First-principles data

Ru(EtCp)2 adsorbed on Ru(10-15)
functional: rev-vdW-DF2
remark: this method missed its lab check on binding energies
free energy of adsorption with harmonic vibrational contributions at 200 °C and 10 Pa: -1.93 eV
free energy of adsorption with harmonic vibrational contributions at 300 °C and 10 Pa: -1.65 eV
free energy of adsorption with harmonic vibrational contributions at 400 °C and 10 Pa: -1.38 eV

PbBa in Cmcm, axis convention c < a < b
functional: PBEsol + Boltzmann transport with electron-phonon scattering
remark: the same calculation in r2SCAN missed its lab check
phonon-limited electrical resistivity along a at 295 K: 47.9 uOhm cm
phonon-limited electrical resistivity along b at 295 K: 180 uOhm cm
ρ_c(295 K), phonon-limited: 31.7 uOhm cm
phonon-limited electrical resistivity at 295 K from the direction-averaged conductivity: 51.7 uOhm cm
phonon-limited electron mean free path at 295 K, calculated as ρλ divided by the phonon-limited resistivity: 8.59 nm